First-principles data

Q: What does r²SCAN give for Zr₃N in #182?
A: The volume is 18.3 Å³/atom.